Simulation summary

Within r²SCAN+rVV10, CaHgMo2O8 [P-1] is found to have a volume per atom of 13 Å³/atom. Within r²SCAN+rVV10, K3TaSe4 [Ama2] is found to have a volume per atom of 34 Å³/atom.